First-principles data

* alpha-Al2O3 in R-3c, interstitial Al, net spin 1 μB at charge +2 and 0 μB at charge +1: HISS (remark: one charge is never the lowest (negative U); such values missed their lab check) emission width at 0 K (hole capture at charge +1) 0.87 eV